First-principles data

We ran B2GP-PLYP-D3(BJ)//ωB97X-D3(BJ) on the gas-phase dissociative electron attachment e⁻ + NbO(OH)(OiPr)2 → Nb(OH)(OiPr)2 + O⁻ (remark: not checked against measurements; a ground state's spin is unsure) and found that its thermochemical threshold energy at 0 K is 6.55 eV.
We ran PBE0-D3(BJ)//ωB97X-D3(BJ) on the gas-phase dissociative electron attachment e⁻ + SbCl2(OtBu) → SbCl(OtBu) + Cl⁻ (remark: not checked against measurements) and found that its thermochemical threshold energy at 0 K is -0.03 eV.